Calculated properties

formula  symmetry  case  theory  remark  net magnetic moment μ [Bohr magnetons per atom]
FeIr3  Pm-3m  +0.8% uniaxial strain along [001]  PBEsol+SOC  -  0.00
Sc6IrCo5  Cmmm  -  HSE12s  -  0.14
tetragonal Sr2NiO2Br2  I4/mmm, tetragonal  ↑↓↑↓ spin stacking of (001) planes  rev-vdW-DF2  -  0.00
tetragonal BaLaMn2S5  P4/mmm, tetragonal  -  OFR2  -  0.98
orthorhombic ZrFeH  Pmma, orthorhombic  -  PBEsol  -  0.32
triclinic Ca2AlCrF10  P-1, triclinic  under 3 GPa  r2SCAN  -  0.21
orthorhombic TiMnFePt  Pmmm, orthorhombic  -1.2% uniaxial deformation along [001]  r2SCAN  doubtful  1.23
tetragonal MnCu4Al5  P4/mmm, tetragonal  (100) in-plane biaxial strain of -1.5%  r2SCAN  -  0.23
tetragonal Ag2NiGeSe4  I-4, tetragonal  spin-polarized, FM  LDA  -  0.00
cubic SmIr3B  Pm-3m, cubic  (001) in-plane biaxial strain of -0.75%  TM  -  1.00
orthorhombic LiMnAsO  Pmma, orthorhombic  -  r2SCAN  -  0.00
tetragonal MnPd  P4/mmm, tetragonal  under 12 GPa  PBEsol+SOC  not the ground state  2.12
monoclinic GdAsSO2  Cm, monoclinic  -  PBEsol  -  1.37
hexagonal Dy3Li3Si2Ge  P-62m, hexagonal  fixed Dy3Ag3Si2Ge cell  PBEsol  -  1.63
tetragonal Pt4NiCu5  P4/mmm, tetragonal  -  LAK  -  0.11
tetragonal MgV2F12  I-42d, tetragonal  -  r2SCAN  -  0.00